Calculated properties

optB88-vdW//rev-vdW-DF2 gives Cu(acac)2 adsorbed on Al-terminated θ-CuAl2(001) precovered with 1.6 CH3CH(CH2)CH3 per nm² (1.83 nm² cell, acac: acetylacetonate) (remark: the same calculation in rev-vdW-DF2 missed its lab check on clean surfaces; the surface itself rearranges; a bond is so stretched that an adsorbate may be little more than its pieces; the layer rearranges into a lower form than its reference; an adsorbed state may be short-lived; it may split as it lands) an adsorption energy (negative if bound) of -5.40 eV.
ωB97M-V/SMD//B3LYP-D4 with no outer waters gives [Mn(C₂H₃O₂)(OH)(H₂O)₄] in aqueous solution (distorted octahedral, sextet, ligand bound by 1 carboxyl O; ligand, in any protonation state: acetate) a HOMO energy of -8.760 eV, a LUMO energy (may be a diffuse state) of 0.595 eV, a continuum solvation energy of -132.2 kJ/mol and a dipole moment of 7.48 D.
r2SCAN with semicore states gives an O atom (bonded to 1 In and 2 Ga at 1.83 to 2.16 Å) in In-Ga-O in the amorphous phase (In:Ga at. ratio 1:5) (defect-free, melt-quenched sample 8) (remark: such values missed their lab check; a learned potential made the glass) a quadrupole coupling C_Q of ¹⁷O of 5.85 MHz.
BEEF-vdW on rev-vdW-DF2 geometries predicts that an ordered monolayer of the amine C4H11N (R-NH2 → RNH2*, R = butyl) on bare (110)-oriented copper surface (remark: this kind of calculation missed its lab check) has a packing density with the lowest energy per molecule (out of 3.72, 4.46 and 5.58) of 3.72 molecules/nm².
harmonic transition-state theory on r2SCAN+rVV10//rev-vdW-DF2 gives HCHO* dissociation to HCO* and H* on the Mo(110) surface at a Cp precoverage of 2.3 nm⁻² (1.75 nm² of surface per periodic cell) (remark: the same calculation in rev-vdW-DF2 missed its lab check on clean surfaces' barriers) a log10 of the forward rate constant in s⁻¹ (200 °C) of 9.9, a log10 of the forward rate constant in s⁻¹ (300 °C) of 10.5, a log10 of the forward rate constant in s⁻¹ (400 °C) of 10.9 and a log10 of the backward rate constant in s⁻¹ (300 °C, per site at unit coverages) of 5.2.
r2SCAN+rVV10 predicts that initially bare α-Al2O3(1-102), after replacing 1.6 O per nm² by S (1.22 nm² cell) has a mean Bader charge before the modification (surface Al bonded to 1 S of the added atoms) of 2.58 e, a mean Bader charge after the modification (surface Al bonded to 1 S of the added atoms) of 2.53 e, a mean length of the intact back bonds to O before the modification (surface Al bonded to 1 S of the added atoms) of 1.887 Å and a mean length of the intact back bonds to O after the modification (surface Al bonded to 1 S of the added atoms) of 1.898 Å.
LAK ΔSCF on r2SCAN geometries predicts that an O atom (bonded to 3 Hf at 2.00 to 2.15 Å; 2.8 Å from the defect's centre; 3.1 Å into the amorphous HfO2 from the electrode's outer plane) at interstitial N (0.9 Å outside the electrode's outer plane) in a stack of amorphous HfO₂ layer contacted on both sides by Pt(111) (remark: atoms' shifts narrowly missed their lab check; one small model of the interface; the stack has a lower, rebuilt form; the shift's zero is unsure by a few tenths of an eV) has a core-level O 1s binding-energy shift (relative to the mean line 3 to 5.5 Å from the metal in the amorphous HfO2 without the defect) of -0.33 eV.
B3LYP-D4/C-PCM predicts that the second transition state in the aqueous cleavage of the B-O bond of B(OH)2-OSi(OH)3 (a cluster model of borosilicate glass) by acid hydrolysis with H3O⁺ (6 further explicit waters, etchant at 1 mol/L, associative path; at this point: 2 H transfers) has a B-O distance (bond to the leaving group) of 1.534 Å and a magnitude of the imaginary frequency of 509 cm-1.
HSE06 on r2SCAN geometries gives a Ga atom (bonded to 5 O; to 4 O without the defect; 2.58 Å from the defect) at an O vacancy holding one H (charge -1; as H on metal; the missing O was bonded to 2 In and 2 Ga; nearest metals In at 1.6 Å, In at 2.0 Å, Ga at 2.2 Å, Ga at 3.0 Å and Ga at 3.3 Å) in amorphous In-Ga oxide (In:Ga = 2:1) (remark: such values missed their lab check; a learned potential made the glass; it may ionize in a larger cell; metals trap two of the electrons, and in HSE06 such forms are almost never as stable as charge +1; includes a lasting rearrangement of the glass) a quadrupole coupling C_Q of ⁷¹Ga of 29.4 MHz.
HSE06 on r2SCAN geometries predicts that an O atom (bonded to 2 In and 2 Zn; 3.14 Å from the defect) at an O vacancy (charge +2; the missing O was bonded to 2 In and 2 Zn; nearest metals In at 2.4 Å, In at 2.4 Å, Zn at 2.5 Å, Zn at 2.5 Å and Zn at 2.8 Å) in In-Zn-O in the amorphous phase (In:Zn at. ratio 1:2) (remark: such values missed their lab check; a learned potential made the glass; includes a lasting rearrangement of the glass) has a quadrupole coupling C_Q of ¹⁷O of 2.93 MHz.
r2SCAN on HSE06 geometries predicts that a Se-for-O substitution in m-ZrO₂ (charge -1, spin 1/2, on the O site with 3 Zr at a mean 2.09 Å, about C1 symmetry, nucleus: Zr with 7 O at 2.06 to 2.31 Å, 5.59 Å from the atom with the most spin) has a net spin on the atom (in its Voronoi cell) of 0.006 electrons.
HSE06-D3(BJ) on r2SCAN+rVV10 geometries predicts that one O2 molecule on free-standing monolayer 1H-MoS2 with two S vacancies, one in each face and as close as they can be (remark: r2SCAN+rVV10 missed its lab check on the few such cases measured; the molecule can also react with the sheet) has an adsorption energy (in its physisorption well, negative if bound) of -0.151 eV.
HISS predicts that an O vacancy with added H near the interface of amorphous Al2O3 on SnO(001) (2.7 Å into the SnO from interface 1) (remark: one site in one model; one charge is only metastable; includes a wider rearrangement of the stack; its depth differs with its charge; the same calculation in HSE06 missed its lab check) has a transition level above valence band of SnO (0/-1) of 0.70 eV.
a mean-field microkinetic model on optB88-vdW//rev-vdW-DF2 (worse than guessing on published processes) predicts that thermal ALD of Mo5Si3 on Si-terminated Mo5Si3(110) from Mo(N(CH3)2)4, then SiCl4, then H2 (doses: 10 Pa for 2 s then 100 Pa for 10 s then 100 Pa for 10 s, with 5 s purges) (remark: this model missed its lab check; growth from the precursor alone may be false; the model has no sink for the precursor's carbon, so any that stays limits growth; self-limited growth, off the film's composition, with solid C favoured; the precursor alone deposits more if its residues can form a compound; growth that counts as self-limited may still rise with the dose) has a net Mo growth per cycle (300 °C) of 0.80 atoms/nm², a net Si growth per cycle (300 °C) of 0.0054 atoms/nm², a net Mo growth per cycle (400 °C) of 7.2 atoms/nm² and a net Si growth per cycle (400 °C) of 0.14 atoms/nm².
harmonic transition-state theory on r2SCAN+rVV10//rev-vdW-DF2 gives CH₃CH₂OH(a) → CH₃CHOH(a) + H(a) on the Ru(0001) surface with a preadsorbed fluorine density of 11.8 atoms/nm² (1.02 nm² of surface per periodic cell) (remark: the same calculation in rev-vdW-DF2 missed its lab check on clean surfaces' barriers) a log10 of the forward rate constant in s⁻¹ (200 °C) of -3.6, a log10 of the forward rate constant in s⁻¹ (300 °C) of -0.8 and a log10 of the forward rate constant in s⁻¹ (400 °C) of 1.2.
PBEsol ΔSCF on r2SCAN+rVV10 geometries gives a surface As atom (bonded to 2 Ga and In, and to O of the adsorbate; 0.6 Å below the adsorbate-free surface's top heavy atom) beside intact adsorbed O3 on clean In₀.₅Ga₀.₅As(110) slab (surface concentration Γ = 0.69 nm⁻²) (remark: its lab check passed, but had no case like this; the alloy is an ordered stand-in; at best metastable, as a reacted form is lower) a core-level As 3d5/2 binding-energy shift (relative to the substrate's own line) of 1.03 eV.